| formula | symmetry | theory | bulk modulus [GPa] |
|---|---|---|---|
| In2Ba | Imma, #74 | MACE-MPA-0 (machine-learned potential) | 29 |
| Fe3LiC | Pm-3m, #221 | SevenNet-l3i5 (machine-learned potential) | 142 |